DFT results

formula & system & theory & remark & log10 of the uptake rate on Ru(0001) over that on Si3N4 (150 °C) & log10 of the uptake rate on Ru(0001) over that on Si3N4 (250 °C) & log10 of the uptake rate on Ru(0001) over that on Si3N4 (350 °C) \\
\hline
bare Ru(0001) versus amorphous Si$_3$N$_4$ with 4.3 NH$_2$ and 4.3 NH per nm² & initial uptake of bis(ethylcyclopentadienyl)ruthenium after the inhibitor 3-hexyne (100 Pa; a layer with a one-molecule gap in each cell wherever it stays), precursor at 10 Pa & transition-state theory on rev-vdW-DF2//r²SCAN+rVV10 (no better than guessing on published processes) & this method missed its lab check on sticking probabilities; first steps on ideal surfaces, not a film's selectivity; one patch of a glass that a learned potential made; the slab has a lower form; this approach missed its lab check on selectivity; uptake on Ru(0001) is rough; uptake on Si3N4 is rough & 17.1 & 13.8 & 11.6 \\